First-principles data

compound	symmetry	system	theory	remark	result
Zr3Si	P42/n	-	r²SCAN	-	rms displacement at 298 K (Zr, c) 0.078 Å; rms displacement at 298 K (Zr, perpendicular to c) 0.074 Å; rms displacement at 298 K (Si, c) 0.073 Å; rms displacement at 298 K (Si, perpendicular to c) 0.074 Å
Cu2CdSnTe2S2	Fmm2	CB electrons	r2SCAN with spin–orbit coupling	The undoped crystal's own electrons and holes change the coefficient by 10 μV/K or more up to 10¹⁸ per cm³ at 300 K, up to 10¹⁹ at 600 K and up to 10²⁰ at 900 K, and the second set's often at heavier doping and lower temperature too. Those values hang on the gap, and on giving electrons and holes the same relaxation time. r2SCAN usually makes a gap too narrow. HSE06 gives these bands a gap of 0.53 eV	Seebeck coefficient at 900 K (doping 1e+18 per cm³) -50 μV/K; Seebeck coefficient at 900 K (doping 1e+19 per cm³) -70 μV/K; Seebeck coefficient at 900 K (doping 1e+20 per cm³) -122 μV/K
YPd2Al	P63/mmc	-	r²SCAN	-	root mean square Fermi speed 0.57 ×10⁶ m/s; coupling weighted logarithmic mean phonon energy 15 meV; coupling weighted root mean square phonon energy 18 meV; lambda times mean square phonon energy 130 meV²; phonon energy below which half of lambda lies 16 meV; highest phonon energy 36 meV
MgCoO2	P21/m	-	r2SCAN+U and HSE06	-	electronic permittivity 3.83; ionic permittivity 7.55; refractive index 1.96; birefringence 0.045; reflectance below the gap 0.105; electronic polarisability 4.40 Å³ per formula unit